Crystal & Symmetry & Case & Functional & Energy of cleavage [J/m²] \\
\hline
ordered WS$_{0.5}$Se$_{1.5}$ & No. 11 & ultrathin sheet, 2-layer & MACE-MPA-0+D3(BJ) (machine-learned potential) & 0.53 \\